Computed values

- C5H4MgN2O5 (P21): r²SCAN+rVV10 and r²SCAN maximum longitudinal piezoelectric modulus e 0.12 C/m², hydrostatic charge coefficient d_h (absolute value) 0.3 pC/N, maximum thickness-mode electromechanical coupling coefficient k_t² 0.6 %, square of the largest thickness-shear coupling factor k 1.2 %, highest e_31,f under substrate clamping 0.13 C/m², maximum harvesting FOM (e_31,f)²/(ε_0ε_r) 0.43 GPa
- BiWSbO6 (C2): r2SCAN meta-GGA maximum longitudinal piezoelectric modulus e 4.15 C/m², maximum longitudinal piezoelectric strain constant 65.5 pC/N, largest shear component of the piezoelectric strain tensor 126 pC/N, hydrostatic charge coefficient d_h (absolute value) 48.4 pC/N, maximum longitudinal g coefficient 151 mV m/N, maximum thickness-mode electromechanical coupling coefficient k_t² 54.9 %
- LiNbO3-type ZnTiO3 (R3c): r2SCAN meta-GGA maximum longitudinal piezoelectric modulus e 3.13 C/m², maximum longitudinal piezoelectric strain constant 20.0 pC/N, largest shear component of the piezoelectric strain tensor 38.4 pC/N, hydrostatic charge coefficient d_h (absolute value) 8.8 pC/N, maximum longitudinal g coefficient 53.3 mV m/N, maximum thickness-mode electromechanical coupling coefficient k_t² 11.0 %
- SrVTeO6 (P312): r²SCAN and HSE06 maximum longitudinal piezoelectric modulus e 0.18 C/m², maximum longitudinal piezoelectric strain constant 2.4 pC/N, largest shear component of the piezoelectric strain tensor 5.5 pC/N, hydrostatic charge coefficient d_h (absolute value) 0.0 pC/N, maximum longitudinal g coefficient 18.8 mV m/N, maximum thickness-mode electromechanical coupling coefficient k_t² 0.1 %
- Sr4Mg3F14 (P-62m): r2SCAN meta-GGA maximum longitudinal piezoelectric modulus e 0.65 C/m², maximum longitudinal piezoelectric strain constant 9.3 pC/N, largest shear component of the piezoelectric strain tensor 18.5 pC/N, hydrostatic charge coefficient d_h (absolute value) 0.0 pC/N, maximum longitudinal g coefficient 82.1 mV m/N, maximum thickness-mode electromechanical coupling coefficient k_t² 3.4 %
- BaAlH5 (Pna21): r2SCAN meta-GGA maximum longitudinal piezoelectric modulus e 0.87 C/m², maximum longitudinal piezoelectric strain constant 17.4 pC/N, largest shear component of the piezoelectric strain tensor 19.9 pC/N, hydrostatic charge coefficient d_h (absolute value) 3.9 pC/N, maximum longitudinal g coefficient 125 mV m/N, maximum thickness-mode electromechanical coupling coefficient k_t² 8.2 %
- junitoite (CaZn2Si2O7·H2O): r2SCAN meta-GGA maximum longitudinal piezoelectric modulus e 0.36 C/m², maximum longitudinal piezoelectric strain constant 4.6 pC/N, largest shear component of the piezoelectric strain tensor 10.4 pC/N, hydrostatic charge coefficient d_h (absolute value) 1.8 pC/N, maximum longitudinal g coefficient 65.1 mV m/N, maximum thickness-mode electromechanical coupling coefficient k_t² 1.3 %
- BiB3O6 (Pca21): r2SCAN meta-GGA maximum longitudinal piezoelectric modulus e 1.22 C/m², maximum longitudinal piezoelectric strain constant 3.4 pC/N, largest shear component of the piezoelectric strain tensor 4.8 pC/N, hydrostatic charge coefficient d_h (absolute value) 7.9 pC/N, maximum longitudinal g coefficient 17.7 mV m/N, maximum thickness-mode electromechanical coupling coefficient k_t² 2.3 %
- Na3LiP2O7 (C2221): r2SCAN meta-GGA maximum longitudinal piezoelectric modulus e 0.01 C/m², hydrostatic charge coefficient d_h (absolute value) 0.0 pC/N, maximum thickness-mode electromechanical coupling coefficient k_t² 0.0 %, square of the largest thickness-shear coupling factor k 2.1 %
- Mg3BeAl8O16 (P63mc): r2SCAN meta-GGA maximum longitudinal piezoelectric modulus e 0.02 C/m², maximum longitudinal piezoelectric strain constant 0.1 pC/N, largest shear component of the piezoelectric strain tensor 0.2 pC/N, hydrostatic charge coefficient d_h (absolute value) 0.1 pC/N, maximum longitudinal g coefficient 1.5 mV m/N, maximum thickness-mode electromechanical coupling coefficient k_t² 0.0 %
- BeCdSn2As4 (I-42m): r²SCAN+rVV10 and r²SCAN maximum longitudinal piezoelectric modulus e 0.02 C/m², maximum longitudinal piezoelectric strain constant 0.3 pC/N, largest shear component of the piezoelectric strain tensor 2.0 pC/N, hydrostatic charge coefficient d_h (absolute value) 0.0 pC/N, maximum longitudinal g coefficient 1.9 mV m/N, maximum thickness-mode electromechanical coupling coefficient k_t² 0.0 %
- Ag2CdSiSeS3 (Cm): r2SCAN meta-GGA maximum longitudinal piezoelectric modulus e 0.36 C/m², maximum longitudinal piezoelectric strain constant 9.0 pC/N, largest shear component of the piezoelectric strain tensor 17.7 pC/N, hydrostatic charge coefficient d_h (absolute value) 0.8 pC/N, maximum longitudinal g coefficient 103 mV m/N, maximum thickness-mode electromechanical coupling coefficient k_t² 1.7 %